Task: estimate the LAK on r2SCAN geometries result for an In atom (bonded to 5 O at 2.15 to 2.27 Å) in amorphous 2:1:2 indium-gallium-zinc oxide (quenched structure 6, no defects) (remark: such values missed their lab check, which had only other elements; a learned potential made the glass).
Answer: ¹¹⁵In nuclear quadrupole coupling constant (C_Q) 193 MHz

Task: estimate the HSE06 on r2SCAN geometries result for an In atom (bonded to 4 O; 3.42 Å from the defect) at an O vacancy holding one H (charge +1; as H on metal; the missing O was bonded to 4 In; nearest metals In at 2.1 Å, In at 2.1 Å, In at 2.4 Å, In at 2.5 Å and Ga at 3.4 Å) in amorphous indium-gallium oxide (2:1 In:Ga) (remark: such values missed their lab check, which had only other elements; a learned potential made the glass).
Answer: ¹¹⁵In nuclear quadrupole coupling constant (C_Q) -164 MHz

Q: What does LAK on r2SCAN geometries give for an In atom (bonded to 6 O at 2.08 to 2.46 Å) in amorphous 3:2:1 indium-gallium-zinc oxide (quenched structure 4, no defects) (remark: such values missed their lab check, which had only other elements; a learned potential made the glass)?
A: The ¹¹⁵In nuclear quadrupole coupling constant (C_Q) is -291 MHz.

Task: estimate the LAK on r2SCAN geometries result for an In atom (bonded to 4 O at 2.04 to 2.07 Å) in amorphous indium-zinc oxide (2:1 In:Zn) (quenched structure 3, no defects) (remark: such values missed their lab check, which had only other elements; a learned potential made the glass).
Answer: ¹¹⁵In nuclear quadrupole coupling constant (C_Q) 304 MHz

Task: estimate the LAK on r2SCAN geometries result for an In atom (bonded to 6 O at 2.07 to 2.35 Å) (the lower in coupling of 2 such) in amorphous 3:1:1 indium-gallium-zinc oxide (quenched structure 7, no defects) (remark: such values missed their lab check, which had only other elements; a learned potential made the glass).
Answer: ¹¹⁵In nuclear quadrupole coupling constant (C_Q) -150 MHz

Q: What does r2SCAN with semicore states give for an In atom (bonded to 5 O at 2.02 to 2.25 Å) in amorphous 1:2:1 indium-gallium-zinc oxide (quenched structure 6, no defects) (remark: such values missed their lab check, which had only other elements; a learned potential made the glass)?
A: The ¹¹⁵In nuclear quadrupole coupling constant (C_Q) is -248 MHz.

Q: What does LAK on r2SCAN geometries give for an In atom (bonded to 6 O; 3.49 Å from the defect) at interstitial H (charge -1; as a hydroxyl; nearest metals Ga at 2.5 Å, In at 2.7 Å, In at 2.9 Å, In at 2.9 Å and In at 2.9 Å) in amorphous 10:1:1 indium-gallium-zinc oxide (remark: such values missed their lab check, which had only other elements; a learned potential made the glass; metals trap two of the electrons, and in HSE06 such forms are almost never as stable as charge +1)?
A: The ¹¹⁵In nuclear quadrupole coupling constant (C_Q) is 233 MHz.

Q: What does DFT-r2SCAN give for an In atom (bonded to 6 O; 3.68 Å from the defect) at interstitial H (charge +1; as a hydroxyl; nearest metals In at 2.4 Å, In at 2.7 Å, In at 2.7 Å, In at 2.8 Å and In at 2.8 Å) in In₂O₃ with an amorphous structure (remark: such values missed their lab check, which had only other elements; a learned potential made the glass)?
A: The ¹¹⁵In nuclear quadrupole coupling constant (C_Q) is 153 MHz and the quadrupolar asymmetry is 0.70.

Task: estimate the HSE06 on r2SCAN geometries result for an In atom (bonded to 6 O; to 5 O without the defect; 3.29 Å from the defect) at interstitial H (charge -1; as a hydroxyl; nearest metals Ga at 2.3 Å, Ga at 2.4 Å, Ga at 2.6 Å, Ga at 3.0 Å and In at 3.3 Å) in amorphous indium-gallium oxide (1:2 In:Ga) (remark: such values missed their lab check, which had only other elements; a learned potential made the glass; metals trap two of the electrons, and in HSE06 such forms are almost never as stable as charge +1).
Answer: ¹¹⁵In nuclear quadrupole coupling constant (C_Q) -227 MHz

Q: What does HSE06 on r2SCAN geometries give for an In atom (bonded to 4 O; to 5 O without the defect; 2.30 Å from the defect) at an O vacancy (charge +2; the missing O was bonded to 2 In, 1 Ga and 1 Zn; nearest metals Zn at 2.2 Å, In at 2.3 Å, In at 2.3 Å, Ga at 2.9 Å and Ga at 3.2 Å) in amorphous 1:3:2 indium-gallium-zinc oxide (remark: such values missed their lab check, which had only other elements; a learned potential made the glass; the sign means little, as η is near 1)?
A: The ¹¹⁵In nuclear quadrupole coupling constant (C_Q) is 277 MHz.

Q: What does HSE06 on r2SCAN geometries give for an In atom (with a share of the trapped electrons; neighbours O at 2.12 and 2.16 Å; H at 1.82 Å; nearest metal In at 2.86 Å; 1.44 Å from the defect) at an O vacancy holding one H (charge -1; as H on metal; the missing O was bonded to 3 In; nearest metals In at 1.4 Å, In at 2.2 Å, In at 2.6 Å, In at 3.6 Å and Ga at 3.8 Å) in amorphous In-Ga-Zn oxide (In:Ga:Zn = 4:1:1) (remark: such values missed their lab check, which had only other elements; a learned potential made the glass; metals trap two of the electrons, and in HSE06 such forms are almost never as stable as charge +1; includes a lasting rearrangement of the glass)?
A: The ¹¹⁵In nuclear quadrupole coupling constant (C_Q) is -323 MHz and the quadrupolar asymmetry is 0.65.

Q: What does HSE06 on r2SCAN geometries give for an In atom (with a share of the trapped electrons; neighbours O at 2.09, 2.13, 2.30 and 2.39 Å; nearest metal Zn at 2.49 Å; 4.04 Å from the defect) at interstitial H (charge -1; as a hydroxyl; nearest metals In at 2.3 Å, In at 2.5 Å, Zn at 2.5 Å, Zn at 2.6 Å and Zn at 2.7 Å) in amorphous 2:1:3 indium-gallium-zinc oxide (remark: such values missed their lab check, which had only other elements; a learned potential made the glass; metals trap two of the electrons, and in HSE06 such forms are almost never as stable as charge +1)?
A: The ¹¹⁵In nuclear quadrupole coupling constant (C_Q) is -496 MHz and the quadrupolar asymmetry is 0.12.

Task: estimate the DFT-r2SCAN result for an In atom (bonded to 5 O and 1 H; to 6 O without the defect; 1.97 Å from the defect) at an O vacancy holding one H (charge +1; as H on metal; the missing O was bonded to 3 In and 1 Zn; nearest metals Zn at 1.8 Å, In at 2.2 Å, In at 2.3 Å, In at 2.8 Å and In at 2.9 Å) in amorphous indium-zinc oxide (1:1 In:Zn) (remark: such values missed their lab check, which had only other elements; a learned potential made the glass).
Answer: ¹¹⁵In nuclear quadrupole coupling constant (C_Q) 253 MHz and quadrupolar asymmetry 0.27

Task: estimate the LAK on r2SCAN geometries result for an In atom (bonded to 6 O; 2.59 Å from the defect) at interstitial H (charge -1; as a hydroxyl; nearest metals In at 2.6 Å, In at 2.6 Å, In at 3.0 Å, In at 3.0 Å and Ga at 3.2 Å) in amorphous In-Ga oxide (In:Ga = 3:1) (remark: such values missed their lab check, which had only other elements; a learned potential made the glass; it may ionize in a larger cell; metals trap two of the electrons, and in HSE06 such forms are almost never as stable as charge +1; includes a lasting rearrangement of the glass).
Answer: ¹¹⁵In nuclear quadrupole coupling constant (C_Q) 190 MHz

Q: What does DFT-r2SCAN give for an In atom (with a share of the trapped electrons; neighbours O at 2.04, 2.12 and 2.29 Å; nearest metal In at 3.03 Å; 1.57 Å from the defect) at an O vacancy (charge 0; the missing O was bonded to 3 In; nearest metals In at 1.6 Å, In at 1.9 Å, In at 2.1 Å, In at 3.6 Å and In at 3.6 Å) in amorphous indium-zinc oxide (5:1 In:Zn) (remark: such values missed their lab check, which had only other elements; a learned potential made the glass; the sign means little, as η is near 1)?
A: The ¹¹⁵In nuclear quadrupole coupling constant (C_Q) is -331 MHz and the quadrupolar asymmetry is 0.94.

Task: estimate the DFT-r2SCAN result for an In atom (bonded to 5 O; 3.57 Å from the defect) at an O vacancy with one H 2.4 Å away (charge -1; as H on metal; the missing O was bonded to 1 Ga and 2 Zn; the metals nearest to the vacant site are Zn at 1.5 Å, Ga at 1.6 Å, Zn at 1.6 Å, Zn at 3.5 Å and Ga at 3.6 Å) in amorphous InGaZnO4 of low density (5.24 g/cm³) (remark: such values missed their lab check, which had only other elements; a learned potential made the glass; metals trap two of the electrons, and in HSE06 such forms are almost never as stable as charge +1).
Answer: ¹¹⁵In nuclear quadrupole coupling constant (C_Q) 212 MHz and quadrupolar asymmetry 0.18

Q: What does LAK on r2SCAN geometries give for an In atom (bonded to 5 O; 3.65 Å from the defect) at interstitial H (charge -1; as a hydroxyl; nearest metals In at 2.7 Å, Zn at 2.7 Å, Ga at 2.8 Å, Zn at 2.8 Å and Zn at 3.3 Å) in amorphous 5:1:6 indium-gallium-zinc oxide (remark: such values missed their lab check, which had only other elements; a learned potential made the glass; it may ionize in a larger cell; metals trap two of the electrons, and in HSE06 such forms are almost never as stable as charge +1)?
A: The ¹¹⁵In nuclear quadrupole coupling constant (C_Q) is 279 MHz.

Q: What does LAK on r2SCAN geometries give for an In atom (bonded to 5 O; 3.75 Å from the defect) at an O vacancy with one H 3.0 Å away (charge +1; as H on metal; the missing O was bonded to 2 In and 2 Ga; the metals nearest to the vacant site are In at 2.2 Å, Ga at 2.4 Å, Ga at 2.4 Å, In at 2.8 Å and Ga at 3.4 Å) in amorphous indium-gallium oxide (1:1 In:Ga) (remark: such values missed their lab check, which had only other elements; a learned potential made the glass; the sign means little, as η is near 1)?
A: The ¹¹⁵In nuclear quadrupole coupling constant (C_Q) is -269 MHz.

Q: What does DFT-r2SCAN give for an In atom (bonded to 5 O and 1 H; to 6 O without the defect; 2.25 Å from the defect) at an O vacancy holding one H (charge +1; as H on metal; the missing O was bonded to 1 In and 2 Ga; nearest metals Ga at 1.8 Å, In at 2.2 Å, Ga at 2.5 Å, Ga at 3.4 Å and Ga at 3.8 Å) in amorphous 2:3:1 indium-gallium-zinc oxide (remark: such values missed their lab check, which had only other elements; a learned potential made the glass)?
A: The ¹¹⁵In nuclear quadrupole coupling constant (C_Q) is 142 MHz and the quadrupolar asymmetry is 0.72.

Q: What does LAK on r2SCAN geometries give for an In atom (bonded to 5 O; to 6 O without the defect; 2.85 Å from the defect) at interstitial H (charge -1; as a hydroxyl; nearest metals In at 2.4 Å, Ga at 2.5 Å, In at 2.8 Å, In at 2.8 Å and In at 3.2 Å) in amorphous 2:1:1 indium-gallium-zinc oxide (remark: such values missed their lab check, which had only other elements; a learned potential made the glass; it may ionize in a larger cell; metals trap two of the electrons, and in HSE06 such forms are almost never as stable as charge +1; includes a lasting rearrangement of the glass)?
A: The ¹¹⁵In nuclear quadrupole coupling constant (C_Q) is -265 MHz.

Q: What does LAK on r2SCAN geometries give for an In atom (bonded to 5 O; 2.69 Å from the defect) (the lower in coupling of 2 such) at interstitial H (charge +1; as a hydroxyl; nearest metals Zn at 2.4 Å, Zn at 2.5 Å, In at 2.6 Å, In at 2.7 Å and In at 2.7 Å) in amorphous indium-zinc oxide (1:3 In:Zn) (remark: such values missed their lab check, which had only other elements; a learned potential made the glass; the sign means little, as η is near 1)?
A: The ¹¹⁵In nuclear quadrupole coupling constant (C_Q) is -178 MHz.

Q: What does r2SCAN with semicore states give for an In atom (bonded to 5 O at 2.04 to 2.29 Å) in amorphous 1:4:1 indium-gallium-zinc oxide (quenched structure 4, no defects) (remark: such values missed their lab check, which had only other elements; a learned potential made the glass)?
A: The ¹¹⁵In nuclear quadrupole coupling constant (C_Q) is -368 MHz.

Q: What does DFT-r2SCAN give for an In atom (bonded to 6 O; 3.71 Å from the defect) at interstitial H (charge +1; as a hydroxyl; nearest metals Zn at 2.4 Å, Zn at 2.4 Å, Zn at 2.5 Å, Ga at 2.6 Å and Zn at 2.6 Å) in amorphous In-Ga-Zn oxide (In:Ga:Zn = 1:3:6) (remark: such values missed their lab check, which had only other elements; a learned potential made the glass)?
A: The ¹¹⁵In nuclear quadrupole coupling constant (C_Q) is -292 MHz and the quadrupolar asymmetry is 0.39.

Task: estimate the r2SCAN with semicore states result for an In atom (bonded to 5 O at 2.10 to 2.24 Å) in amorphous indium-zinc oxide (1:2 In:Zn) (quenched structure 6, no defects) (remark: such values missed their lab check, which had only other elements; a learned potential made the glass).
Answer: ¹¹⁵In nuclear quadrupole coupling constant (C_Q) 187 MHz